{"compound": "non-crystalline Ni50Ta30B20", "method": "DFT-r2SCAN", "remark": "a learned potential made the glass; this method failed its lab check", "κ_total at room temperature [W m⁻¹ K⁻¹]": 4.52, "thermal conductivity due to electrons at room temperature [W m⁻¹ K⁻¹]": 4.00, "lattice component of the thermal conductivity at room temperature [W m⁻¹ K⁻¹]": 0.52}
{"compound": "39.8Ta2O5·43.8TiO2·12.5Al2O3·3.9Nb2O5 glass", "method": "r2SCAN+rVV10", "remark": "a learned potential made the glass", "electronic dielectric constant": 4.30, "static permittivity εs": 18.8}